DFT results

MACE-MPA-0 (machine-learned potential) run on Ti₂Nb₄Ni₉ (P1̄) finished: Debye temperature derived from elastic moduli = 372.4 K
r²SCAN run on Ba₂ScAgO₄ (P4/mmm) finished: Debye temperature derived from elastic moduli = 320.5 K